Calculated properties

We ran HSE06 on r2SCAN geometries (VASP) on Hg replacing Cd at the I_2 fault, (0001) plane, in CdSe in P6_3mc (q = 0) (remark: not checked against measurements) and found that its segregation energy (on the site nearest the fault plane, negative if bound) is -0.009 eV.

We ran rev-vdW-DF2 on a single Nb-for-Si substitution 3.1 Å beneath the terminating Ni layer of δ-Ni2Si(100) (c > a > b cell setting) (remark: this method missed its lab check on pure metals; reference state: metastable, as a structure with a displaced host atom lies lower) and found that its segregation energy (from the like site 3.5 Å deep, negative if this site is favored) is -0.01 eV.

When substitutional Nb (Si site, 1.4 Å deep) in Si-terminated RhSi(011) (MnP prototype) (c > a > b cell setting) is calculated with BEEF-vdW on rescaled rev-vdW-DF2 geometries (remark: the same calculation in rev-vdW-DF2 missed its lab check on pure metals; a whole plane shifted sideways, so it may depend on the slab's size; reference state: a whole plane shifted sideways, so it may depend on the slab's size), the segregation energy (from the like site 4.2 Å deep, negative if this site is favored) is -0.18 eV.

When Ti-site Zn at the energy barrier top for 1/3[-12-10] shear on (10-10) in Ti in P6_3/mmc is calculated with RPBE on r2SCAN geometries (remark: not checked against measurements), the segregation energy (on the site nearest the fault plane, negative if bound) is 0.215 eV and the segregation energy (on the lowest site near the fault, negative if bound) is -0.146 eV.

We ran r²SCAN on Cd substituting for Zn at an intrinsic stacking fault (ISF) on (111) in ZnS in F-43m (q = 0) (remark: not checked against measurements) and found that its segregation energy (on the site nearest the fault plane, negative if bound) is -0.022 eV and its change in the fault energy per 1% of sites (estimated for a dilute random solution) is -0.3 mJ/m².

When Al substituting for C at an intrinsic stacking fault (ISF) on (111) in C in Fd-3m (q = 0, impurity together with the carrier it contributes, as at high dopant concentration) is calculated with HSE06 on r2SCAN geometries (VASP) (remark: not checked against measurements; the cell has little or no gap), the segregation energy (on the site nearest the fault plane, negative if bound) is -0.680 eV.

When the Pd_Si defect 0.4 Å beneath the Sc-terminated (010) surface of ScSi (axes labelled so that c < a < b) is calculated with BEEF-vdW on rescaled rev-vdW-DF2 geometries (remark: the same calculation in rev-vdW-DF2 missed its lab check on pure metals; reference state: run without spin, though it may be magnetic), the segregation energy (from the like site 5.4 Å deep, negative if this site is favored) is -0.25 eV.

We ran PBEsol on rescaled r2SCAN geometries (VASP) on O_C at a single Shockley stacking fault (1SSF) of type (3,1) on (0001) in SiC in P6_3mc (4H, Zhdanov sequence towards the Si face, q = 0) (remark: not checked against measurements; a lower structure may be missing) and found that its segregation energy (on the site nearest the fault plane, negative if bound, from the bulk's cubic site) is -0.027 eV and its segregation energy (on the lowest site near the fault, negative if bound, from the bulk's cubic site) is -0.288 eV.

When scandium on a silver site at a coherent twin boundary (CTB) on (111) in Ag in Fm-3m is calculated with r2SCAN (VASP) (remark: not checked against measurements), the segregation energy (on the site nearest the fault plane, negative if bound) is 0.003 eV and the segregation energy (on the lowest site near the fault, negative if bound) is -0.004 eV.

We ran PBEsol on rescaled r2SCAN geometries (VASP) on the O-on-Si substitutional defect at the (0001)-plane I3 (T2) SF in Si in P6_3/mmc (q = 0) (remark: not checked against measurements) and found that its segregation energy (on the site nearest the fault plane, negative if bound) is 0.036 eV and its segregation energy (on the lowest site near the fault, negative if bound) is 0.021 eV.

When Pt-site Re at the energy barrier top for 1/6[11-2] shear on (111) in Pt in Fm-3m is calculated with r²SCAN (remark: not checked against measurements; the reference site may not be converged), the segregation energy (on the site nearest the fault plane, negative if bound) is -0.012 eV, the segregation energy (on the lowest site near the fault, negative if bound) is -0.040 eV and the change in the fault energy per 1% of sites (estimated for a dilute random solution) is -3.6 mJ/m².

When interstitial O at the coherent twin boundary on (10-11) in Ru in P63/mmc is calculated with RPBE on r2SCAN geometries (remark: not checked against measurements), the segregation energy (on the lowest site in the fault, negative if bound) is -0.746 eV.

When Fe substituting for Rh at the (110) antiphase boundary in RhAl in Pm-3m (1/2[1-11] translation, with the structure then moved off ideal parallel to the fault plane) is calculated with PBEsol on r2SCAN geometries (remark: not checked against measurements; the guest's magnetic state differs between sites; this method finds another magnetic state), the segregation energy (on the site nearest the fault plane, negative if bound) is 0.564 eV.

When interstitial helium at an intrinsic stacking fault on the (111) plane of Au in Fm-3m is calculated with PBEsol on rescaled r2SCAN geometries (VASP) (remark: not checked against measurements), the segregation energy (on the lowest site in the fault, negative if bound) is -0.066 eV.

When Na interstitial at the (111) coherent twin boundary in GaP in F-43m (ortho-twin, in the +1 charge state) is calculated with PBEsol on rescaled r2SCAN geometries (VASP) (remark: not checked against measurements; uncertain by about 0.005 eV from the potential step across the fault), the segregation energy (on the lowest site in the fault, negative if bound, from the side of the polar fault on which the guest's energy is lower) is -0.520 eV.

We ran BEEF-vdW on rescaled rev-vdW-DF2 geometries on Si/Ti-terminated Ti5Si3(0001) with one outermost Si atom replaced by I (iodine relaxes away from the ideal site) (remark: the same calculation in rev-vdW-DF2 missed its lab check on pure metals; reference state: run without spin, though it may be magnetic) and found that its segregation energy (from the like site 5.1 Å deep, negative if this site is favored) is -3.69 eV.

When arsenic replacing one tantalum atom 0.6 Å below the nitrogen-terminated (10-11) face of ε-phase TaN (arsenic relaxes away from the ideal site) is calculated with BEEF-vdW on rescaled rev-vdW-DF2 geometries (remark: the same calculation in rev-vdW-DF2 missed its lab check on pure metals; metastable, as the impurity lies lower away from the site; reference state: metastable, as a structure with a displaced host atom lies lower), the segregation energy (from the like site 3.7 Å deep, negative if this site is favored) is -4.26 eV.

We ran r²SCAN on As replacing Hf at the I_2 fault, (0001) plane, in Hf in P6_3/mmc (remark: not checked against measurements) and found that its segregation energy (on the site nearest the fault plane, negative if bound) is -0.465 eV.

When substitutional As on one Al site 2.9 Å below the Al-terminated NiAl(100) surface is calculated with RPBE on rescaled rev-vdW-DF2 geometries (remark: the same calculation in rev-vdW-DF2 missed its lab check on pure metals; reference state: run without spin, though it may be magnetic), the segregation energy (from the like site 5.7 Å deep, negative if this site is favored) is -0.02 eV.